{"compound": "ilmenite-type NdScO3", "system": "stress-free, space group R-3", "method": "HSE06 on r2SCAN+rVV10 geometries", "remark": "not checked against measurements; the ilmenite-type cell's phonons weren't tested; 4f levels left out", "calculated bandgap energy [eV]": 5.57}
{"compound": "rock-salt MgO with 6 Be for Mg in 16 formula units", "system": "lowest arrangement found, stress-free, space group P1", "method": "HSE06 on r2SCAN+rVV10 geometries", "remark": "not checked against measurements; the rock-salt cell is probably only metastable; the rock-salt cell is far from its ideal form", "calculated bandgap energy [eV]": 5.61}
{"compound": "wurtzite AlN with Nd on 4.17% of the cation sites", "system": "stress-free, one quasi-random Al46Nd2N48 cell", "method": "DFT-HSE06", "remark": "this method missed its lab check; 4f levels left out", "calculated bandgap energy (counting any defect levels) [eV]": 5.11}
{"compound": "polar orthorhombic (Pca21) Hf0.5Zr0.5O2 with Ga on 6.25% of the cation sites and compensating vacancies on 1.56% of the O sites", "system": "(111) film at -1% biaxial strain, one quasi-random Hf15Zr15Ga2O63 cell, uniform polarization reversal through the tetragonal structure", "method": "HSE06 on r2SCAN+rVV10 geometries", "remark": "the tetragonal structure is distorted", "calculated bandgap energy (at the transition state) [eV]": 5.15}